DFT results

- cubic Y2O3 (space group Ia-3), Ti on Y's site, charge 0, spin 1/2, on the Y site with 6 O at a mean 2.28 Å, about S6 symmetry, nucleus: Ti with 6 O at 2.14 to 2.16 Å, part of the defect and with the most spin: r2SCAN on HSE06 geometries (remark: not checked against measurements) ⁴⁷Ti quadrupolar coupling constant -24.9 MHz
- rutile TiO2 (space group P42/mnm), F on O's site next to F on O's site, charge +1, spin 1/2, about C1 symmetry, nucleus: Ti with 6 O at 2.01 to 2.04 Å, with the most spin: DD-PBE0 on HSE06 geometries (remark: not checked against measurements; this charge is never the stable one) ⁴⁷Ti quadrupolar coupling constant 26.9 MHz